formula; space group; theory; result
TlLaTiS4; P21/m; r2SCAN+rVV10; "principal component of the electric field gradient at the titanium site -3.69 ×10²¹ V/m²; electric field gradient asymmetry η at the titanium nucleus 0.10; size of the Ti NMR quadrupolar coupling C_Q 22.0 MHz; highest-frequency Ti NQR line 4.71 MHz"
La3Mg3In8; Immm; DFT (r2SCAN); "optical absorption per unit volume of a small spherical particle in water between 400 and 700 nm 12 μm²/μm³; optical absorption per unit volume of a small spherical particle in water between 700 and 1350 nm 4.2 μm²/μm³"
SrYRh4; F-43m; DFT (r2SCAN); "electron occupation of the 4d subshell per yttrium atom 2.0; DOS-weighted average of E − E_F over occupied Y 4d states -2.24 eV; electron occupation of the 4d subshell per rhodium atom 8.4; DOS-weighted average of E − E_F over occupied Rh 4d states -2.21 eV"
BaZn2Al2; I4/mmm; DFT (r2SCAN); E_f -0.23 eV/atom
Ir5Ga3; Cmmm; DFT (r2SCAN); "mean atoms-in-molecules (AIM) basin volume for Ir 16.7 Å3; mean atoms-in-molecules (AIM) basin volume for Ga 9.8 Å3"
Ba2SrMoO6; I4/m; hybrid DFT (HSE06); "theoretical lowest direct bandgap 3.67 eV; theoretical E_gap with SO coupling 3.62 eV"
Ca2NiAs2; Cmc21; DFT (r2SCAN); "d_NN(Ni–As) 2.37 angstrom; d_NN(Ca–As) 2.86 angstrom"
Y2FeIrAl4; Amm2; DFT (r2SCAN); E_f -0.62 eV/atom